{"compound": "TaSnS₃Se", "space_group": "No. 156", "method": "SevenNet-l3i5 (machine-learned potential)", "remark": "doubtful: it includes the strain energy of another functional's geometry", "formation energy from the elements [eV per atom]": -0.48}
{"compound": "WS₃", "space_group": "No. 129", "method": "DFT-LDA", "calculated energy gap [eV]": 0.00}
{"compound": "Ca2SnTeO6", "space_group": "C2/m", "system": "+1.5% biaxial strain in the (001) plane", "method": "DFT (PBE)", "calculated energy gap [eV]": 1.20}
{"compound": "V₄CN₃", "space_group": "No. 65", "method": "DFT (r2SCAN)", "calculated energy gap [eV]": 0.00}
{"compound": "ReSeTe", "space_group": "No. 187", "method": "DFT-LDA", "mean density of states in a window of roughly ±0.2 eV centred on EF [states/eV per atom]": 0.983}
{"compound": "TiSnS₄", "system": "2D sheet, -1.5% biaxial strain in its plane", "method": "DFT (PBE)", "remark": "without LO-TO splitting", "ω_max(Γ) [cm-1]": 365}
{"compound": "SrSc₂Si₂", "space_group": "No. 99", "method": "PET-OMAD-S+D3(BJ) (machine-learned potential)", "V/N [Å³/atom]": 29.5}
{"compound": "Cu₂TeSe", "space_group": "No. 187", "method": "MS2", "mean density of states in a window of roughly ±0.2 eV centred on EF [states/eV per atom]": 0.512}
{"compound": "Sc₂Ge₂Se₂S₃", "space_group": "No. 156", "method": "hybrid DFT (HSE06)", "calculated minimum vertical band gap [eV]": 1.316}
{"compound": "CrGa4", "space_group": "Immm", "method": "DFT (PBEsol)", "remark": "not the ground state", "b [Å]": 5.585, "lattice parameter c [Å]": 7.167, "ρ_calc [g/cm³]": 6.524, "mean nearest-neighbour distance [Å]": 2.465}
{"compound": "BiSbS₃", "system": "2D sheet, +0.8% biaxial strain in its plane", "method": "HSE06@PBE", "remark": "doubtful", "electron affinity [eV]": 5.27}
{"compound": "Cd5HgS6", "space_group": "P3m1", "system": "+1.12% shear strain between [0001] and [11-20]", "method": "DFT (r2SCAN)", "me* [m₀]": 0.13}
{"compound": "TiW₂NbSi₄", "space_group": "No. 25", "system": "+2% uniaxial strain along [010]", "method": "PET-OMat-S (machine-learned potential)", "V/N [Å³/atom]": 15.2}
{"compound": "SnSi₇", "space_group": "No. 11", "system": "+1.6% uniaxial strain along [001]", "method": "GFN1-xTB (tight binding)", "V/N [Å³/atom]": 23.0}
{"compound": "Co₃Au", "space_group": "No. 221", "method": "DFT (r2SCAN)", "elastic Debye temperature θD [K]": 379.7}
{"compound": "Hf₂SiN₃", "space_group": "No. 12", "method": "PET-OMat-S (machine-learned potential)", "lowest zone-center optical phonon frequency (negative if imaginary) [cm-1]": -281.5}